{"compound": "Bi1 Br1 Cd1 Se2", "space_group": "#62", "method": "r2SCAN+rVV10", "ρ [g/cm^3]": 6.86, "energy relative to the most stable decomposition products [meV atom⁻¹]": -10, "cohesive energy per atom [eV per atom]": 2.84}
{"compound": "cesium tetrachloropalladate(II)", "space_group": "#123", "method": "GGA-PBE", "formation enthalpy [eV per atom]": -1.46}
{"compound": "Eu2 F3 H1", "space_group": "#31", "method": "r²SCAN", "calculated minimum direct band gap [eV]": 1.25}
{"compound": "Ca2 I6 Mn1", "space_group": "#148", "method": "r2SCAN+rVV10", "total magnetic moment per atom [μ_B/atom]": 0.00}
{"compound": "Li8 Pb1 Tl1", "space_group": "#166", "system": "spin polarisation off", "method": "r²SCAN", "atomic volume [Å³ per atom]": 18.5}
{"compound": "Ir1 Mn1 Pt1 Ti1", "space_group": "#216", "method": "r2SCAN+rVV10", "largest atomic magnetic moment [μB]": 4.01, "magnetization [T]": 1.00, "abs(P(EF)) [%]": 15, "E(lowest non-FM order) − E(FM) [meV per magnetic atom]": 15.2}
{"compound": "rhenium tetrafluoride", "space_group": "#136", "method": "r2SCAN+rVV10", "total magnetic moment per atom [μ_B/atom]": 0.00}
{"compound": "potassium metatitanate", "space_group": "#36", "system": "spin polarisation off", "method": "r2SCAN+U", "atomic volume [Å³ per atom]": 19.1}
{"compound": "Au4 La3 Pt1 Rh1", "space_group": "#38", "method": "r²SCAN", "G [GPa]": 11, "tensile modulus [GPa]": 31}
{"compound": "Ba3 Cr1 La1 O12 Tc3", "space_group": "#25", "method": "r2SCAN+U", "formation enthalpy [eV per atom]": -2.65}
{"compound": "cubic rubidium hexaiodostannate", "method": "GGA-PBE", "ρ [g/cm^3]": 4.17, "energy relative to the most stable decomposition products [meV atom⁻¹]": 14, "cohesive energy per atom [eV per atom]": 2.27}
{"compound": "Co2 Pt2 Rh1", "space_group": "#83", "method": "r²SCAN", "ρ [g/cm^3]": 15.01, "energy relative to the most stable decomposition products [meV atom⁻¹]": 27, "cohesive energy per atom [eV per atom]": 5.34, "electronic DOS g(EF) [per eV per atom]": 0.80}
{"compound": "Cr2 Si6 V1", "space_group": "#139", "method": "GGA-PBE", "atomic volume [Å³ per atom]": 12.2}
{"compound": "Cs1 K2 Li1 Se4", "space_group": "#140", "method": "r²SCAN", "total magnetic moment per atom [μ_B/atom]": 0.00}
{"compound": "Yb3TlH", "space_group": "Pm-3m", "method": "r²SCAN", "total magnetic moment per atom [μ_B/atom]": 0.00}
{"compound": "Rb2SeBr2F4", "space_group": "I4/mmm", "method": "r2SCAN+rVV10", "total magnetic moment per atom [μ_B/atom]": 0.00}